{"formula": "ordered Sn₀.₁₂₅Si₀.₈₇₅C", "sg": "Fmm2", "case": "point defect P_C (site 2 of 4), 12.5% P", "xc": "GFN1-xTB (tight binding)", "calculated widest gap near the Fermi level [eV]": 1.117, "calculated gap between filled and empty levels [eV]": 0.000}